{"compound": "RuGa3", "space_group": "P42/mnm", "system": "(100) surface, ending in 2 Ga over RuGa2", "method": "r2SCAN meta-GGA", "work function φ [eV]": 4.27}
{"compound": "La6Sb5Te (131) surface", "space_group": "C2/m", "system": "La6Sb5Te-terminated, with La6Sb5Te beneath", "method": "r²SCAN+rVV10", "work function φ [eV]": 3.45}
{"compound": "Sb2AsSe", "space_group": "Cm", "system": "(001) surface, ending in As over Sb", "method": "r²SCAN+rVV10", "work function φ [eV]": 4.70}
{"compound": "Ru2Ba3O7 (001) surface", "space_group": "I4/mmm", "system": "O-terminated, with Ba beneath", "method": "r2SCAN meta-GGA", "work function φ [eV]": 1.63}